GFN1-xTB (tight binding) gives Pb2SeTe in Imma an atomic volume of 28.1 Å^3/atom.

LDA predicts that CrFeIr2 in Pmmm (ε_biax = +1% in the (001) plane) has an atomic volume of 12.5 Å^3/atom.

HSE06+D3 gives W2TiS5Te in Cm (-0.5% biaxial strain in the (001) plane) an atomic volume of 19.7 Å^3/atom.

PET-MAD-S 1.6 (machine-learned potential) predicts that RbCaSbCl6 in P312 has an atomic volume of 34.2 Å^3/atom.

r²SCAN+rVV10 gives 1T-HfSe2 in P-3m1 (uniaxially strained by +1.5% along [1-100]) an atomic volume of 25.4 Å^3/atom.

PET-OMat-S (machine-learned potential) predicts that TaVW6 in Cmmm has an atomic volume of 16.1 Å^3/atom.

HSE06 gives SrB2PtO6 in R-3 (ε_biax = -2.4% in the (0001) plane) an atomic volume of 11.3 Å^3/atom.

PBEsol gives ErTiSi in P4/nmm (ε_biax = +1.6% in the (110) plane) an atomic volume of 20.4 Å^3/atom.

HSE06 gives PtPdGe2 in Pmn2_1 (ε_biax = +1.5% in the (001) plane) an atomic volume of 16.4 Å^3/atom.

HSE06 gives Ni3AuInBi in P-6m2 an atomic volume of 16.4 Å^3/atom.

SevenNet-l3i5 (machine-learned potential) predicts that Co2Cu2Ni3 in Cm has an atomic volume of 11.0 Å^3/atom.

PET-MAD-S 1.6 (machine-learned potential) gives SrCaTi4O10 in P1 (ε_biax = -2% in the (100) plane) an atomic volume of 12.6 Å^3/atom.

PBEsol gives TaRhCu4 in F-43m an atomic volume of 12.4 Å^3/atom.

MACE-MPA-0 (machine-learned potential) predicts that Sn5Ge10Si in P3m1 has an atomic volume of 26.7 Å^3/atom.

r2SCAN predicts that HfTaW2Si4 in Pmmm has an atomic volume of 15.3 Å^3/atom.

HSE06 gives La2S2Te in Immm an atomic volume of 36.0 Å^3/atom.